Computed values

| crystal | symmetry | case | theory | Mn-N bond length (most elongated bond of this type) under a tensile strain of 12.5% [angstrom] | Mn-N bond length (most elongated bond of this type) under a tensile strain of 15% [angstrom] | Mn-N bond length (most elongated bond of this type) under a tensile strain of 17.5% [angstrom] | Mn-N bond length (most elongated bond of this type) under a tensile strain of 20% [angstrom] |
|---|---|---|---|---|---|---|---|
| titanium nitride | Fm3̄m, #225 | ordered alloy with Mn substituting for 1 of 8 Ti atoms, neutral Ti7MnN8 cell of symmetry Fm-3m, in tension along [100], other stresses relaxed | r2SCAN | 2.514 | 2.587 | 2.662 | 2.739 |